Calculated properties

Calculations on the MgCl<sub>2</sub>-on-GaS bilayer (parallel, AbbA BcA → AbbA CaB sliding) (atomic planes listed from the bottom, A/B/C for anions, layers strained to share one in-plane unit cell) with r2SCAN+rVV10 (remark: not checked against measurements) yield a sliding barrier (out of AbbA BcA stacking) of 10.84 meV per unit cell, a sliding barrier per area (out of AbbA BcA stacking) of 0.972 meV/Å² and a sliding barrier (out of AbbA CaB stacking) of 10.25 meV per unit cell.

With DFT-LDA, we obtain for a bilayer of α-In2Se3-type Al2Te3 (fourfold side down) sliding from AbBcA BaAcB to AbBcA CbBaC stacking (stacking sequence read from the bottom up, capital letters denote anions) (remark: not checked against measurements; rough, as the gap is nearly or fully closed; a change to the β form may be easier than sliding) a sliding barrier (out of AbBcA BaAcB stacking) of 21.53 meV per unit cell, a sliding barrier per area (out of AbBcA BaAcB stacking) of 1.527 meV/Å² and a sliding barrier (out of AbBcA CbBaC stacking) of 21.29 meV per unit cell.

With r2SCAN+rVV10, we obtain for a parallel bilayer of MgCl2 on PtSe2 sliding from AbC AbC to AbC BcA stacking (sites lettered from the bottom, anions in capitals, strained to a common lattice) (remark: not checked against measurements) a sliding barrier (out of AbC BcA stacking) of 13.64 meV per unit cell, a sliding barrier per area (out of AbC BcA stacking) of 1.175 meV/Å², a sliding barrier (out of AbC AbC stacking) of 9.87 meV per unit cell and a peak interlayer shear stress (out of AbC BcA stacking) of 264 MPa.

With rev-vdW-DF2, we obtain for parallel bilayer WSi<sub>2</sub>N<sub>4</sub> sliding AbBcBbA BcCaCcB → AbBcBbA CaAbAaC (sites lettered from the bottom, anions in capitals) (compressed along the stacking direction at 4 GPa, stacking written bottom first, anions in caps) (remark: not checked against measurements; this method probably binds layers somewhat too strongly) a sliding barrier of 25.67 meV per unit cell and a sliding barrier per area of 3.503 meV/Å².